Formula  Space group  System  Method  Remark  Computed band-gap energy [eV]  observed
SrAg2Te2  #139  -  HSE06  -  1.30  -
ordered Ga0.5Al0.5Te  #140  -  PBEsol  -  0.34  -
tetragonal CaTiO3  #140  +2.4% uniaxial strain along [100]  evGW@r²SCAN  -  4.85  unstrained CaTiO3 (perovskite, Pnma): band gap = 3.56 eV
Ti3NiGe2Si2  #25  -  r²SCAN-L  -  0.00  -
FeCo3Ni  #25  -  HISS  not the ground state  0.00  -
MgC2  #136  +1.5% biaxial strain in the (110) plane, other dimensions held  GW (G₀W₀@r²SCAN)  -  4.74  -
PbCd4Se2Te3  #119  -  HSE06  -  1.38  -
AlN  #216  at 12 GPa  GW (G₀W₀@HSE06)  -  5.44  AlN (zincblende, F-43m) at ambient pressure: band gap = 5.4 eV (298 K)
LuBiH2O2S2  #6  on the lattice of YLuH2O2S2  PBEsol  -  1.86  -
Bi-IV  -  -1% uniaxial strain along [010]  HSEsol  -  0.00  Bi (phase not stated): band gap = 0.8 eV (monolayer, planar honeycomb bonded to SiC(0001), topologically nontrivial gap)
Cu2HgGeS4  #31  at 12 GPa  HSE06  -  1.69  Cu2HgGeS4 (high-temperature orthorhombic, Pmn21) at ambient pressure: band gap = 1.6 eV
Ta5W4Al  P4/mmm  -  LDA  -  0.00  -
ordered AgCd0.5Zn1.5GaS4  #1  at 8 GPa  HSE06  -  3.02  -
MnOsSi2  #4  at 12 GPa  PBEsol  -  0.00  -
F  #61  -  LDA  -  2.51  -
cotunnite HfO2  #62  -  WC  -  3.33  HfO2 (phase not stated): band gap = 5.9 eV